formula  case  theory  remark  result
decomposition of adsorbed CH<sub>2</sub>CH to adsorbed CH<sub>2</sub> and adsorbed CH on the Mo(110) surface  -  RPBE//rev-vdW-DF2  the barrier may be far too high, as the path may not begin at the reactant's lowest pose; only an estimate, as no saddle converged  reaction barrier measured from the adsorbed reactant 0.95 eV
AlFI<sub>3</sub>(ads) → AlFI<sub>2</sub>(ads) + I(ads) on RhAl(110) with mixed Al/Rh termination  -  r2SCAN+rVV10//rev-vdW-DF2  the same calculation in rev-vdW-DF2 missed its lab check; an adsorbate has partly split; the barrier may be too low, as DFT didn't follow the whole path  reaction barrier measured from the adsorbed reactant 0.26 eV
the reaction CNH2* → NH2* + C* on Si-terminated PtSi(011) (axes b < a < c)  -  r2SCAN+rVV10//rev-vdW-DF2  the same calculation in rev-vdW-DF2 missed its lab check; the surface itself rearranges; a much lower path may exist  reaction barrier measured from the adsorbed reactant 1.80 eV
splitting of chemisorbed SiCl<sub>2</sub>I into adsorbed SiCl<sub>2</sub> and an iodine adatom on Si-terminated CoSi<sub>2</sub>(111)  -  r2SCAN+rVV10//rev-vdW-DF2  the same calculation in rev-vdW-DF2 missed its lab check; the top lies below the separated reactants or products  reaction barrier measured from the adsorbed reactant -0.06 eV
(C2H5)C5H5(a) → (C2H5)C5H4(a) + H(a) on rhodium (111)  EtCpH: 1-ethylcyclopentadiene  RPBE//rev-vdW-DF2  -  reaction barrier measured from the adsorbed reactant 0.36 eV; transition-state energy relative to the gas-phase reactant -0.15 eV
decomposition of surface-bound SiCl<sub>2</sub>OH to surface-bound SiCl<sub>2</sub> and OH on silicon-terminated tetragonal MoSi<sub>2</sub>(112)  -  r2SCAN+rVV10//rev-vdW-DF2  the same calculation in rev-vdW-DF2 missed its lab check  reaction barrier measured from the adsorbed reactant 0.14 eV
CH<sub>3</sub>CH(CH<sub>3</sub>)NH(ads) → CH<sub>3</sub>CH(CH<sub>3</sub>)N(ads) + H(ads) on NiSi(111) with mixed Ni/Si termination  -  optB88-vdW//rev-vdW-DF2  the same calculation in rev-vdW-DF2 missed its lab check  reaction barrier measured from the adsorbed reactant 0.73 eV
O-transfer step from adsorbed CH<sub>3</sub>C(C)O to the Cu(111) surface, CH<sub>3</sub>C(C)O* → CH<sub>3</sub>CC* + O*  -  optB88-vdW//rev-vdW-DF2  the same calculation in rev-vdW-DF2 missed its lab check  reaction barrier measured from the adsorbed reactant 1.13 eV
AlCp(N(CH<sub>3</sub>)<sub>2</sub>)2(ad) → Al(N(CH<sub>3</sub>)<sub>2</sub>)2(ad) + Cp(ad) on IrAl(110) (Al/Ir-terminated)  -  RPBE//rev-vdW-DF2  the barrier may be too low, as DFT didn't follow the whole path  reaction barrier measured from the adsorbed reactant 0.43 eV; transition-state energy relative to the gas-phase reactant -0.85 eV
splitting of chemisorbed CH<sub>3</sub>C(CH<sub>3</sub>)NH into adsorbed CH<sub>3</sub>C(CH<sub>3</sub>)N and a hydrogen adatom on Si-terminated TaSi<sub>2</sub>(10-12)  -  optB88-vdW//rev-vdW-DF2  the same calculation in rev-vdW-DF2 missed its lab check; the surface itself rearranges  reaction barrier measured from the adsorbed reactant 0.99 eV; transition-state energy relative to the gas-phase reactant -0.80 eV
the reaction PF* → F* + P* on Si-terminated IrSi(011) (axes b < a < c)  -  r2SCAN+rVV10//rev-vdW-DF2  the same calculation in rev-vdW-DF2 missed its lab check  reaction barrier measured from the adsorbed reactant 0.24 eV
splitting of chemisorbed SiI<sub>3</sub>CH<sub>2</sub>CHCH<sub>2</sub> into adsorbed SiI<sub>2</sub>CH<sub>2</sub>CHCH<sub>2</sub> and an iodine adatom on Si-terminated NiSi<sub>2</sub>(111)  -  rev-vdW-DF2  this method missed its lab check  reaction barrier measured from the adsorbed reactant 0.58 eV; transition-state energy relative to the gas-phase reactant -0.73 eV
the reaction Ir(CF3C(O)CC(CF3)O)(CO)2* → Ir(CO)2* + CF3C(O)CC(CF3)O* on Ir(211)  -  rev-vdW-DF2  this method missed its lab check  reaction barrier measured from the adsorbed reactant 0.14 eV
the reaction CH2C* → CHC* + H* on Al-terminated Al3Ta(110)  -  RPBE//rev-vdW-DF2  -  reaction barrier measured from the adsorbed reactant 1.32 eV
dissociation of adsorbed cyclo[C(CHCH<sub>2</sub>)CCHCHCH] into cyclo[C(CHCH<sub>2</sub>)CCCHCH]* and H* on Ru(10-15)  -  r2SCAN+rVV10//rev-vdW-DF2  the same calculation in rev-vdW-DF2 missed its lab check  reaction barrier measured from the adsorbed reactant 0.85 eV
dissociation of adsorbed CNH<sub>2</sub> into CNH* and H* on Si-terminated C54 TiSi<sub>2</sub>(111)  -  optB88-vdW//rev-vdW-DF2  the same calculation in rev-vdW-DF2 missed its lab check  reaction barrier measured from the adsorbed reactant 0.98 eV
the reaction CHNH* → CH* + NH* on Mo/N-terminated β-Mo2N(001)  -  RPBE//rev-vdW-DF2  -  reaction barrier measured from the adsorbed reactant 1.54 eV
Ti(CH₃C(CH₂)CH₃)I3* → TiI₃* + CH₃C(CH₂)CH₃* on the Al-terminated Al₃Ti(110) surface  -  r2SCAN+rVV10//rev-vdW-DF2  the same calculation in rev-vdW-DF2 missed its lab check; may include the slab's own magnetism; the saddle has no imaginary mode on a rigid slab  reaction barrier measured from the adsorbed reactant 0.24 eV
reaction Co(CH<sub>3</sub>CH(CH<sub>3</sub>)NCHCNCH(CH<sub>3</sub>)CH<sub>3</sub>)* → Co* + CH<sub>3</sub>CH(CH<sub>3</sub>)NCHCNCH(CH<sub>3</sub>)CH<sub>3</sub>* on Co/Si-terminated CoSi(100)  -  r2SCAN+rVV10//rev-vdW-DF2  the same calculation in rev-vdW-DF2 missed its lab check; the energy of spin polarization is rev-vdW-DF2's; may be too high, as its change with spin is borrowed; the slab's lower magnetic state isn't used  reaction barrier measured from the adsorbed reactant 1.45 eV
fragmentation of surface-bound SiIOCH(CH<sub>2</sub>N(CH<sub>3</sub>)<sub>2</sub>)(CH<sub>3</sub>) into SiI and 1-dimethylamino-2-propanolate (dmap) adsorbates on δ-Ni<sub>2</sub>Si(100) with nickel termination (lattice constants b < a < c)  dmap: 1-dimethylamino-2-propoxide  rev-vdW-DF2  this method missed its lab check; further bonds break past the saddle  reaction barrier measured from the adsorbed reactant 0.99 eV
decomposition of surface-bound CH<sub>2</sub>NCH to surface-bound CH<sub>2</sub>N and CH on silicon-terminated tetragonal WSi<sub>2</sub>(112)  -  RPBE//rev-vdW-DF2  the barrier may be too low, as DFT didn't follow the whole path  reaction barrier measured from the adsorbed reactant 1.72 eV
the reaction Ta(N(CH3)2)3(NH2)* → Ta(N(CH3)2)3(NH)* + H* on N-terminated ε-TaN(10-11)  -  optB88-vdW//rev-vdW-DF2  the same calculation in rev-vdW-DF2 missed its lab check  reaction barrier measured from the adsorbed reactant 0.89 eV
the reaction C2H5* → CH3* + CH2* on Si-terminated NbSi2(10-12)  -  RPBE//rev-vdW-DF2  the surface itself rearranges  reaction barrier measured from the adsorbed reactant 1.98 eV
splitting of chemisorbed C<sub>2</sub>H<sub>6</sub> into adsorbed C<sub>2</sub>H<sub>5</sub> and a hydrogen adatom on Al-terminated RuAl(100)  -  optB88-vdW//rev-vdW-DF2  the same calculation in rev-vdW-DF2 missed its lab check  reaction barrier measured from the adsorbed reactant 1.48 eV; transition-state energy relative to the gas-phase reactant 1.23 eV
CH<sub>2</sub>CCHCCH<sub>2</sub>(ads) → CH<sub>2</sub>CCHCCH(ads) + H(ads) on NiAl(110) with mixed Al/Ni termination  -  rev-vdW-DF2  this method missed its lab check  reaction barrier measured from the adsorbed reactant 1.06 eV
the reaction Al(CH3CH(CH2)CH3)Cl* → Al(CH3CH(CH2)CH3)* + Cl* on Al-terminated θ-CuAl2(001)  -  RPBE//rev-vdW-DF2  -  reaction barrier measured from the adsorbed reactant 0.38 eV
reaction Co(acac)2* → Co(acac)* + acac* on Al/Co-terminated CoAl(110) precovered with 5.0 CH3 per nm²  1.6 nm² cell, acac: acetylacetonate  RPBE//rev-vdW-DF2  may include the slab's own magnetism; the layer rearranges into a higher form than its reference, and a lower one may exist; getting through the layer probably has a higher barrier; only an estimate, as no saddle converged; the reactant is unbound in this method, so this means little  reaction barrier measured from the adsorbed reactant 1.33 eV
reaction CpH* → (Cp)* + H* on Si-terminated TiSi(210) (axes b < c < a)  -  rev-vdW-DF2  this method missed its lab check; the saddle is mainly another motion than the bond's breaking  reaction barrier measured from the adsorbed reactant 0.32 eV; transition-state energy relative to the gas-phase reactant -0.65 eV
the reaction cyclo[CH(SiH2)CHCHCHCH]* → (Cp)* + SiH2* on Si-terminated Mo3Si(110)  -  optB88-vdW//rev-vdW-DF2  the same calculation in rev-vdW-DF2 missed its lab check  reaction barrier measured from the adsorbed reactant 0.29 eV